Calculated properties

- substoichiometric polar Pca2_1 Hf₀.₇₅Zr₀.₂₅O₂ with uncompensated oxygen vacancies occupying 1.56% of the O sublattice, mechanically free, single Hf₂₄Zr₈O₆₃ SQS, monodomain, long axis as 1, polarization as 3, sign of P taken from the fluorite reference: DFT (PBEsol) (remark: not checked against measurements) piezoelectric charge constant d33 -2.8 pm/V, piezoelectric charge constant d31 -2.1 pm/V, piezoelectric charge constant d32 -2.1 pm/V, piezoelectric charge constant d15 -2.4 pm/V, piezoelectric charge constant d24 8.0 pm/V, d33,f (clamped film, along c) -4.21 pm/V
- polar orthorhombic HfO₂ (space group 29) with cation-site Fe at 18.8% and compensating O vacancies on 4.69% of the O sublattice, mechanically free, single Hf₂₆Fe₆O₆₁ SQS, monodomain, long axis as 1, polarization as 3, sign of P taken from the fluorite reference: r2SCAN+rVV10 (remark: not checked against measurements) piezoelectric charge constant d33 -3.0 pm/V, piezoelectric charge constant d31 -4.7 pm/V, piezoelectric charge constant d32 -1.9 pm/V, piezoelectric charge constant d15 -2.5 pm/V, piezoelectric charge constant d24 7.2 pm/V, d33,f (clamped film, along c) -4.52 pm/V
- polar orthorhombic (Pca21) ZrO2 with Si on 6.25% of the cation sites and Ce on 6.25% of the cation sites, stress-free, one quasi-random Zr28Si2Ce2O64 cell, single domain, axis 1 the long one and 3 along the polarization as counted from fluorite: DFT-LDA (remark: not checked against measurements) piezoelectric charge constant d33 -4.6 pm/V, piezoelectric charge constant d31 -1.2 pm/V, piezoelectric charge constant d32 -3.0 pm/V, piezoelectric charge constant d15 -1.7 pm/V, piezoelectric charge constant d24 13.4 pm/V, d33,f (clamped film, along c) -6.14 pm/V
- La-substituted wurtzite AlN (8.33% cation-site substitution), cell and ions relaxed to zero stress, one Al₄₄La₄N₄₈ SQS cell, single ferroelectric domain: r2SCAN+rVV10 (remark: this method missed its lab check) piezoelectric charge constant d33 6.2 pm/V, piezoelectric charge constant d31 -2.6 pm/V, piezoelectric charge constant d15 -4.5 pm/V, d33,f (clamped film, along c) 4.46 pm/V